First-principles data

We ran PBEsol on cubic Ge (Fd$\bar{3}$m) (in tension along [111], other stresses relaxed) and found that its true axial stress σ$_{t}$ under 15% tensile strain is 13.2 GPa, its true axial stress σ$_{t}$ under 17.5% tensile strain is 13.6 GPa, its true axial stress σ$_{t}$ under 18.7% tensile strain is 13.7 GPa, its true axial stress σ$_{t}$ under 20% tensile strain is 13.6 GPa and its true axial stress σ$_{t}$ under 22.5% tensile strain is 13.3 GPa.
We ran rev-vdW-DF2//r2SCAN+rVV10 on the reaction Hf(hfac)3* + F* + Hhfac(g) → Hf(hfac)4* + HF(g) at a top Hf atom (originally bonded to 6 F) on a-HfOF$_{2}$ (1.39 nm² cell) (remark: not checked against measurements; a state may be metastable; crowded by its periodic images; one site of one small amorphous model) and found that its energy of reaction for ligand uptake is 0.46 eV.
We ran harmonic transition-state theory on rev-vdW-DF2 on CH$_{2}$C(O)CHCO(a) → CH$_{2}$C(CH)O(a) + CO(a) on the rhodium (111) surface (remark: this method missed its lab check on barriers) and found that its log10 of the forward rate constant in s⁻¹ at 200 °C is 5.4, its log10 of the forward rate constant in s⁻¹ at 300 °C is 6.9, its log10 of the forward rate constant in s⁻¹ at 400 °C is 7.9 and its log10 of the backward rate constant in site⁻¹ s⁻¹ at 300 °C and unit coverages is 3.0.
When O-doped Σ5 (310)[001] symmetric tilt grain boundary in fcc Cu (1.24 solute atoms per nm²) is calculated with PBEsol (remark: the same calculation in r2SCAN missed its lab check), the segregation energy at the most favorable segregation site, referenced to the lowest-energy bulk Cu site (negative means segregation is favorable) is -1.04 eV.
When inward diffusion of O at the Al/Ni-terminated NiAl(110) surface (the most weakly bound atom of an adsorbed layer of 10.0 O atoms/nm² (7 per cell), with the others left on the surface, from its most stable site up to 2.15 Å deep to that 2.15 to 4.3 Å deep) is calculated with BEEF-vdW on rescaled rev-vdW-DF2 geometries (remark: not checked against measurements), the overall energy barrier without zero-point correction is 1.46 eV.
We ran ωB97M-V/C-PCM//B3LYP-D4 with no outer waters on the aqueous-phase ligand exchange between [WO$_{2}$(H$_{2}$PO$_{4}$)(OH)(H$_{2}$O)$_{2}$] and H$_{3}$PO$_{4}$ yielding [WO(H$_{2}$PO$_{4}$)$_{2}$(OH)$_{2}$(H$_{2}$O)] + H$_{2}$O (ligand, in any protonation state: phosphate) (remark: not checked against measurements, and ωB97M-V/SMD's mean absolute error on binding constants is 8.1 log units) and found that its log K$_{eq}$ at 25 °C is 2.1.
We ran r²SCAN on hexagonal Ru (P6$_{3}$/mmc) (in hydrostatic tension) and found that its E$_{strain}$ at 0.8% mean linear strain is 7.6 meV/atom, its E$_{strain}$ at 2% mean linear strain is 46.7 meV/atom, its E$_{strain}$ at 4% mean linear strain is 174.6 meV/atom, its E$_{strain}$ at 6% mean linear strain is 365.7 meV/atom and its E$_{strain}$ at 8% mean linear strain is 605.1 meV/atom.
We ran optB88-vdW//PBE0-D3(BJ) on the gas-phase reaction cyclo[CH(CH(CH3)2)CH2CH2CH(CH3)CH2CH2] → cyclo[C(CH3)CH2CH2CH(CH(CH3)2)CH2CH] + H2 (remark: not checked against measurements) and found that its molar reaction enthalpy at 298 K is 90.6 kJ mol⁻¹.
We ran r²SCAN on a Zn atom (neighbours O at 1.92, 1.95 and 1.97 Å; H at 1.71 Å; nearest metal In at 2.90 Å; 1.71 Å from the defect) at interstitial H (charge -1; as H on metal; nearest metals Zn at 1.7 Å, In at 1.9 Å, Ga at 2.9 Å, In at 3.1 Å and Ga at 3.5 Å) in a-InGaZnO$_{4}$ model prepared by cooling at 270 K/ps (remark: not checked against measurements; a learned potential made the glass; usually not the lowest form at this charge; includes a lasting rearrangement of the glass; without the cell's charged background, about 0.2 eV higher per unit of positive charge; with the core hole its sign may differ) and found that its initial-state zinc 1s core-electron binding energy minus its mean value in the film without defects is 0.01 eV and its initial-state chemical shift of the Zn 1s XPS binding energy from the same atom's defect-free value is 0.41 eV.
When a substitutional carbon impurity at the oxygen site adjacent to a substitutional arsenic impurity at the silicon site ($\mathrm{C_{O}}$–$\mathrm{As_{Si}}$) in alpha-quartz SiO$_{2}$ (charge 0, spin 1/2, about C1 symmetry, nucleus: O with 1 Si at 1.61 Å and 1 As at 1.80 Å, 2.74 Å from the atom with the most spin) is calculated with r2SCAN on HSE06 geometries, the ¹⁷O NQCC is -5.98 MHz and the integrated spin magnetization in the atom's Voronoi volume is 0.032 electrons.
We ran PBEsol ΔSCF on r2SCAN+rVV10 geometries on a surface Ru atom (bonded to 6 Al and 4 Ru, and to Cl of the adsorbate; level with the adsorbate-free surface's top heavy atom; one of 3 alike) beside reacted WCl6 (split into Cl4W (on Al and Ru) and 2 × Cl (on Al and Ru)) on bare, unpassivated (110) RuAl (coverage 1.00 per nm²) (remark: its lab check passed, but had no case like this; other products may be lower) and found that its Ru 3d5/2 binding energy shift relative to the substrate peak is 0.02 eV.
We ran B3LYP-D4/C-PCM with no outer waters on a molecule of C$_{3}$H$_{6}$O$_{3}$ in an aqueous environment (singlet, protonated at alcohol O and carboxyl O; ligand, in any protonation state: L-lactate) and found that its O–H distance for the bond involving the most positive hydrogen atom is 0.983 Å and its vibrational zero-point energy is 247.4 kJ mol⁻¹.
We ran r2SCAN + defect scattering theory on a missing silicon atom ($\mathrm{v_{Si}}$) in cubic CoSi (P2$_{1}$3) (remark: not checked against measurements; only the initial slope, as a whole at.% may add far less; may not be converged with the cell's size; it's magnetic in only some functionals) and found that its dilute-limit defect resistivity per at.% is 1110 μΩ cm per at.%.
When H_i defect in amorphous In-Ga-Zn oxide, cation ratio In:Ga:Zn = 3:1:1 (Fermi level at the conduction band minimum, against ½H2) is calculated with HISS (remark: a learned potential made the glass; not checked against measurements), the formation energy spread (1σ) over sites at charge +1 is 0.25 eV and the formation energy standard deviation across sites (charge -1, -1 state restricted to the hydride) is 0.28 eV.
When the reaction N-H* + MoOF4 → N-MoOF3* + HF at a full inhibitor layer of acetylacetone (enol) (bound by Hacac + NH2* → C5H7O2* + NH3; 3.4 per nm²) on amorphous Si3N4 with 4.3 NH2 and 4.3 NH per nm² (1.16 nm² cell) is calculated with rev-vdW-DF2//r2SCAN+rVV10 (remark: not checked against measurements; its edge-sharing tetrahedra may be unusually reactive; one patch of a glass that a learned potential made; the slab has a lower form), the reaction energy from the separated reactants to the adsorbed products is 0.61 eV and the energy of the separated products relative to the separated reactants is 0.87 eV.
We ran HSE06 (partly with r2SCAN force constants) + T-matrix and Boltzmann transport on boron vacancies in zinc-blende BP (F$\bar{4}$3m) (charge -3, no free-carrier scattering, 1e20 defects/cm³) (remark: the same calculation in r2SCAN missed its lab check on dopants that give free carriers; from a small supercell, whose images affect the defect strongly; a lower structure may have been missed; this charge state may not be the stable one) and found that its lattice contribution to thermal conductivity at 300 K including boundary scattering with L$_{b}$ = 20 nm is 25.1 W/mK, its lattice contribution to thermal conductivity at 300 K including boundary scattering with L$_{b}$ = 100 nm is 52.1 W/mK and its lattice contribution to thermal conductivity at 300 K including boundary scattering with L$_{b}$ = 1000 nm is 94.8 W/mK.
We ran PBEsol on calcium- and silicon-codoped wurtzite AlN, with 16.7% and 16.7% of cation sites occupied, respectively ((0001) film at +2% biaxial strain, one quasi-random Al32Ca8Si8N48 cell, single domain) (remark: not checked against measurements) and found that its C$_{11}$ is 267 GPa, its C$_{12}$ is 104 GPa, its C$_{13}$ is 98 GPa, its C$_{33}$ is 243 GPa and its C$_{44}$ is 93 GPa.
We ran ωB97M-V//ωB97X-D3(BJ) on the gas-phase dissociation SbCl3(NH3) → SbCl3 + NH3 (remark: not checked against measurements) and found that its bond dissociation energy at 0 K is 0.41 eV.
We ran r²SCAN on the Mg-O pair (Mg on Al's site and interstitial O) in Al (Fm-3m) (108-site supercell, 1.96 Å apart, sharing 3 host neighbours, O beside 3 Al) and found that its relaxation volume change ΔV$_{rel}$ on pairing is 0.5 Å³, its maximum displacement d$_{max}$ of the host atoms is 0.15 Å, its q$_{Bader}$(Mg) is 1.53 e, its d$_{min}$(Mg-Al) is 2.79 Å, its displacement of Mg from the ideal lattice site is 0.11 Å and its q$_{Bader}$(O) is -1.82 e.
We ran ωB97M-V/C-PCM//B3LYP-D4 on the Si–O bond-breaking reaction of water with SiF$_{3}$-OSiH$_{3}$ (a cluster mimicking SiO$_{2}$) promoted by H$_{2}$PO$_{4}$⁻(aq) (3 further explicit waters, etchant at 1 mol/L, associative path) (remark: this method missed its lab check; the change with temperature is unreliable) and found that its log10 of the per-bond transition state theory rate in s⁻¹ at 80 °C in 1 M etchant is 5.0 and its log10 of the per-bond transition state theory rate in s⁻¹ at 160 °C in 1 M etchant is 5.9.
When the aqueous conversion of [Ge(C4H4O6)(OH)3(H2O)]⁻ (distorted octahedral, singlet, ligand bound by 1 alcohol O and 1 carboxyl O, protonated at alcohol O and carboxyl O) to [Ge(C4H4O6)(OH)3]⁻ (trigonal bipyramidal, singlet, ligand bound by 1 alcohol O and 1 carboxyl O, protonated at alcohol O and carboxyl O) (balanced by liquid water; ligand, in any protonation state: L-tartrate) is calculated with ωB97M-V/SMD//B3LYP-D4 with no outer waters (remark: not checked against measurements), the standard-state Gibbs free energy change (25 °C) is -17.7 kJ mol⁻¹.
When the AlH(CH$_{3}$)$_{2}$Cl + Rh(CO)$_{2}$ → Rh(CH$_{3}$)(CO)$_{2}$ + AlH(CH$_{3}$)Cl reaction with all species adsorbed on Al/Rh-terminated RhAl(110) is calculated with harmonic transition-state theory on r2SCAN+rVV10//rev-vdW-DF2 (remark: the same calculation in rev-vdW-DF2 missed its lab check on barriers; a bond is so stretched that an adsorbate may be little more than its pieces; the barrier may be far too high, as the path may not begin at the reactant's lowest pose), the 200 °C forward rate constant per site at unit coverages, log10(k/s⁻¹) is -1.7, the 300 °C forward rate constant per site at unit coverages, log10(k/s⁻¹) is 0.7 and the 400 °C forward rate constant per site at unit coverages, log10(k/s⁻¹) is 2.4.
We ran LDA on rutile TiO2 with 1 Al for Ti and 1 interstitial H in 8 formula units (lowest arrangement found, (110) film at -2% biaxial strain, space group P1, the ideal rutile cell's axes a ≤ b) (remark: not checked against measurements) and found that its cell parameter a is 4.425 Å, its lattice parameter b is 4.613 Å, its c lattice parameter is 2.855 Å, its cell volume divided by the number of formula units is 29.11 Å³ and its maximum deviation of the cell angles from 90° is 2.4 degrees.
When the gas-phase reaction SiMe2F2 → SiMeF2 + Me is calculated with a collision-limit estimate on PBE0-D3(BJ) (remark: not checked against measurements), the log10 of an upper bound on the high-pressure rate constant in s⁻¹ at 200 °C is -24.8, the log10 of an upper bound on the high-pressure rate constant in s⁻¹ at 300 °C is -17.2 and the log10 of an upper bound on the high-pressure rate constant in s⁻¹ at 400 °C is -11.9.
When LaRh3Si2 (Imma) (r2SCAN structure, axes c < a < b) is calculated with PBEsol, the ballistic-limit conductance per cross-sectional area, current crossing the (001) plane is 0.141 ×10¹⁵ S/m², the ballistic-limit conductance per cross-sectional area, current crossing the (100) plane is 0.231 ×10¹⁵ S/m², the ballistic-limit conductance per cross-sectional area, current crossing the (010) plane is 0.170 ×10¹⁵ S/m², the ballistic-limit conductance per cross-sectional area, current crossing the (110) plane is 0.225 ×10¹⁵ S/m², the ballistic-limit conductance per cross-sectional area, current crossing the (101) plane is 0.193 ×10¹⁵ S/m² and the ballistic-limit conductance per cross-sectional area, current crossing the (011) plane is 0.153 ×10¹⁵ S/m².
We ran r²SCAN on an O atom (neighbours Ga at 1.86 Å (which has 4 O), Zn at 2.10 Å (4 O), Zn at 2.19 Å (4 O), In at 2.19 Å (5 O); 2.37 Å from the defect) at an O vacancy (charge 0; the missing O was bonded to 2 In, 1 Ga and 1 Zn; nearest metals In at 1.9 Å, In at 2.2 Å, Ga at 2.4 Å, Zn at 3.0 Å and Zn at 3.4 Å) in In-Ga-Zn oxide (amorphous, 2:1:3 metal atomic ratio) (remark: not checked against measurements; a learned potential made the glass; includes a lasting rearrangement of the glass; with the core hole its sign may differ) and found that its initial-state oxygen 1s core-electron binding energy minus its mean value in the film without defects is 0.54 eV and its initial-state chemical shift of the O 1s XPS binding energy from the same atom's defect-free value is 0.42 eV.
We ran LAK on r2SCAN geometries on In-doped 4H-SiC (P6₃mc, 1.0×10²¹ cm⁻³, 2.08% of C sites substituted) (periodic array of neutral dopants, site beside 4 Si (hexagonal), at the undoped r2SCAN lattice, site symmetry 3m, no spin-orbit coupling) (remark: not checked against measurements; another form is close in energy, and other methods may prefer it) and found that its In share of the CB edge is 3.6 % and its minority-spin CBM minus majority-spin CBM is 0.016 eV.
We ran transition-state theory with Eckart tunneling on ωB97M-V//ωB97X-D3(BJ) on the gas-phase reaction NH3 + SiH(OSiH3)3 → H2 + Si(NH2)(OSiH3)3 (second reactant: a molecular model of a hydride; surface modeled: silica) (remark: not checked against measurements) and found that its log10 per-collision reaction probability (HPL, 100 °C) is -24.6, its log10 per-collision reaction probability (HPL, 200 °C) is -20.4, its log10 per-collision reaction probability (HPL, 300 °C) is -17.6 and its log10 per-collision reaction probability (HPL, 400 °C) is -15.6.
We ran transition-state theory on optB88-vdW//r2SCAN+rVV10 on butanethiol adsorbed on 4H-SiC(0001) slab with every top-layer silicon atom terminated by one hydrogen atom (0.98 nm² cell, gas at 10 Pa) (remark: not checked against measurements; on the hexagonally stacked one of this polytype's two terraces) and found that its log₁₀ of the equilibrium fractional surface coverage of the undissociated molecule at 250 °C, reactions excluded is -8.2.
When an ordered monolayer of the alcohol C18H38O (R-OH → RO* + ½ H2, R = octadecyl) on (110) face of bare molybdenum (4.09 molecules per nm², 2 per cell) is calculated with rev-vdW-DF2 (remark: this kind of calculation missed its lab check), the monolayer thickness (top atom of the uncoated surface to top atom of the molecules, excluding H) is 18.3 Å.
We ran harmonic transition-state theory on optB88-vdW//rev-vdW-DF2 on HN(CH$_{3}$)$_{2}$* dissociation to N(CH$_{3}$)$_{2}$* + H* over Si-precovered, Si-terminated tetragonal MoSi$_{2}$(112) (14.5 adatoms/nm²) (1.24 nm² cell) (remark: the same calculation in rev-vdW-DF2 missed its lab check on clean surfaces' barriers; the surface itself rearranges; the layer rearranges into a higher form than its reference, and a lower one may exist; the layer is metastable) and found that its log10 of the forward rate constant in s⁻¹ at 200 °C is 6.7, its log10 of the forward rate constant in s⁻¹ at 300 °C is 7.8 and its log10 of the forward rate constant in s⁻¹ at 400 °C is 8.6.
When an interstitial hydrogen atom adjacent to a substitutional germanium impurity at the gallium site ($\mathrm{H_{i}}$–$\mathrm{Ge_{Ga}}$) in GaN (charge 0, Cs symmetry, local vibrational mode: the 3rd highest of 3) is calculated with HSE06 at r2SCAN's lattice, the ω$_{harm}$ is 1273 1/cm.